Q: What does OFR2 give for In$_{2}$CaGe (space group No. 225) (on the lattice of Li2CaGe)?
A: The average DOS within approximately ±0.2 eV of the Fermi level is 0.387 states/eV per atom and the avg. Fermi velocity v$_{F}$ is 9.735 10⁵ m/s.

Q: What does LDA+U give for CrFCl$_{2}$ (space group No. 71)?
A: The magnetic moment per atom is 0.75 Bohr magnetons per atom.

Q: What does HSE06 give for an ultrathin sheet of TiSn$_{3}$Se$_{8}$ (+0.75% uniaxial strain in its plane, at right angles to a shortest lattice vector)?
A: The calculated energy gap is 0.54 eV.

Task: estimate the r2SCAN result for TaVIr$_{10}$ (space group No. 44) (+3.6% biaxial strain in the (001) plane, other dimensions held).
Answer: average distance from each atom to its closest neighbor 2.748 Å, distance from tantalum to the closest atom in its first coordination shell 2.786 Å and maximum distance from Ta to its first-shell neighbors 2.900 Å

Q: What does PBEsol give for MnCo$_{5}$Tl$_{6}$ (space group No. 65) (+1% biaxial strain in the (001) plane)?
A: The average DOS within approximately ±0.4 eV of the Fermi level is 1.000 states/eV per atom, the DOS spin polarization near E$_{F}$ is -41.76 %, the maximum atom-resolved spin moment is 3.586 Bohr magnetons, the E$_{strained}$ − E$_{unstrained}$ is 1.263 meV/atom and the mean in-plane stress σ$_{∥}$ (positive = tensile) is 1.138 GPa.

Q: What does PBEsol give for TiCo$_{4}$Ge$_{6}$ (space group No. 121)?
A: The heat of formation is -0.32 eV atom⁻¹.

Q: What does LDA give for YB$_{6}$ (yttrium hexaboride) (space group No. 221)?
A: The calculated energy gap is 0.00 eV.

Q: What does r2SCAN give for PdNiCuSn (space group No. 47) (+2.4% shear strain between [001] and [010])?
A: The average distance from each atom to its closest neighbor is 2.666 Å, the distance from copper to the closest atom in its first coordination shell is 2.666 Å and the maximum distance from Cu to its first-shell neighbors is 2.780 Å.

Task: estimate the HISS result for Ta$_{2}$Se$_{3}$ (space group No. 11) (+1.5% biaxial strain in the (001) plane).
Answer: V/N 20.4 Å^3/atom

Q: What does PBEsol+DMFT give for B20 CrGe (space group P213)?
A: The long-time d-shell moment in the paramagnet (maximum over sites) is 0.905 Bohr magnetons, the instantaneous d-shell moment (maximum over sites) is 2.196 Bohr magnetons and the ratio of the quasiparticle effective mass to the band mass is 1.964.

Task: estimate the r2SCAN result for Ca$_{4}$ZnCu$_{5}$Sn$_{2}$ (space group No. 38).
Answer: average DOS within approximately ±0.4 eV of the Fermi level 0.415 states/eV per atom

Q: What does PBEsol give for Mg$_{3}$ZnO$_{4}$ (space group No. 47) (-1% biaxial strain in the (100) plane)?
A: The E$_{strained}$ − E$_{unstrained}$ is 2.389 meV/atom and the mean in-plane stress σ$_{∥}$ (positive = tensile) is -3.797 GPa.

Task: estimate the B3PW91 result for Ba$_{2}$CuAgSb$_{2}$ (space group No. 187) (-1% uniaxial strain along [11-20]).
Answer: calculated energy gap 0.78 eV

Q: What does GAM give for Lu2AsSb (space group R-3m)?
A: The average DOS within approximately ±0.2 eV of the Fermi level is 0.178 states/eV per atom and the avg. Fermi velocity v$_{F}$ is 6.985 10⁵ m/s.

Q: What does rVV10 give for Sn$_{4}$TeS$_{7}$ (space group No. 156) (+3% biaxial strain in the (0001) plane)?
A: The minimum optical phonon frequency ω$_{min}$ at the Γ point (imaginary modes negative) is 60.65 cm⁻¹.

Task: estimate the HSEsol result for Mn$_{3}$TeO$_{6}$ (manganese orthotellurate) (space group No. 148).
Answer: onset of the high-absorption region (α ≥ 10/μm) 4.151 eV, spectral reflectance at 589 nm 11.32 %, n(589 nm) 2.013, optical constant k at λ = 589 nm 0.032, n(193 nm) 2.228 and optical constant k at λ = 193 nm 0.321